Simulation summary

Formula  Space group  Theory  Remark  net spin moment [μ_B/atom]  experiment
HoAl  No. 57  PBE  4f moments left out  0.00  saturation moment per atom = 3.55 μB
AlNb2O6  Cmmm  r²SCAN+D4  -  0.00  -